compound & space group & system & functional & remark & result & lab value \\
\hline
Sc3Ni8Au & R3m, rhombohedral & - & DFT (r2SCAN) & - & cell volume per atom 13 Å^3/atom & - \\
Hg2Cd2ZnTe5 & I-4m2 & - & r2SCAN+rVV10 & - & G 15 GPa; Young's modulus of elasticity 40 GPa & - \\
PdAs2 & Pa-3 & - & DFT (r2SCAN) & - & r2SCAN-calculated λ × mean-squared phonon energy 44 meV²; ωln 17.3 meV & - \\
AgAuCd2 & Fm-3m & - & DFT (r2SCAN) & - & B0 99 GPa & - \\
(0001)-oriented rosiaite-type PbSb2O6 surface & - & - & DFT (r2SCAN) & may be polar & surface energy γ 1.5 J/m^2 & - \\
Cd2Mn3O8 & C2/m, monoclinic & - & Meep, on r2SCAN+U with the gap of HSE06 & - & extinction ratio of the wire-grid polariser at a wavelength of 193 nm 28.6 dB; TM transmittance of the wire-grid polarizer at 193 nm 27 % & - \\
monoclinic Ag2CO3 & - & - & Boltzmann equation in r2SCAN+rVV10 & relaxed again to an a axis 10% shorter than its try's & mean relative spectral width of the phonon modes at 300 K from Boltzmann transport theory at the r²SCAN level 9.05 % & - \\
Mg2Cu3Zn & R-3m, rhombohedral & - & DFT (r2SCAN) & - & r2SCAN resistivity of a square wire of width 8 nm at 300 K 13.5 micro-ohm cm & - \\
Cs3In2Sb2 & Immm, orthorhombic & - & r2SCAN+rVV10 & - & cell volume per atom 44 Å^3/atom & - \\
BaLa2O2 & I4/mmm & (105) surface & DFT (r2SCAN) & - & electron work function 2.5 eV & - \\
Ti3SnO & Cmcm & - & r2SCAN, for the best-conducting or the mean polarisation & above a zero of ε1 at 1.18 eV that is too damped to count & lowest plasmon resonance energy (max-conductivity or avg. polarization) 16.14 eV & - \\
CaSnO3 & R-3 & - & DFT (r2SCAN) & - & a-axis lattice thermal conductivity at 300 K (r2SCAN, phonon BTE) 13.82 W/m-K; phonon thermal conductivity along b at 300 K from r²SCAN Boltzmann transport calculations 13.82 W/m-K; c-axis lattice thermal conductivity at 300 K from the Boltzmann transport equation with r2SCAN 9.51 W/m-K; thermal-conductivity-weighted median phonon mean free path at 300 K from r2SCAN BTE calculations 74.2 nm; direction-averaged phonon thermal conductivity of the isotopically pure crystal at 300 K from the Boltzmann transport equation with r2SCAN 12.58 W/m-K; Γ_4ph/Γ_total of heat-carrying phonons at 300 K (r2SCAN, BTE) 3.1 % & CaSnO3 (Pnma): thermal conductivity 0.0327 W/(cm K) (ceramic, 318.7 K, sample density 5.08 g/cm3, water absorption 0.57%, longitudinal heat flow), thermal conductivity 0.0333 W/(cm K), or 3.33 W/(m K) (ceramic, 338.6 K, sample density 5.08 g/cm3, water absorption 0.57%, longitudinal heat flow) \\
(110)-oriented Cu(NH3)Cl surface & I2_13, cubic & - & r2SCAN+rVV10 & - & ionization energy 4.4 eV & - \\
(001)-oriented CuInTeS surface & I2_12_12_1, orthorhombic & - & r2SCAN+rVV10 & - & surface energy γ 0.6 J/m^2 & - \\
Pt2RhGe & Fmmm, orthorhombic & - & DFT (r2SCAN) & - & ΔHf -0.3 eV per atom & - \\
Ca5Te4Se & I-4m2, tetragonal & - & HSEsol & - & static εr 10 & - \\